Mo(110)/wz-Al0.67Sc0.33N(0001)/Mo(110) heterostructure under short-circuit conditions, 8 cation planes thick, ordered alloy with zigzag chains of the rarer cation, bcc Mo strained to fit the film, single domain, with Ga in place of all the outermost cations at its top interface, polarized away from the top interface; r2SCAN+rVV10 (remark: not checked against measurements; an interface reacted); electric field across the film thickness (negative when opposing the polarisation) 4.8 MV/cm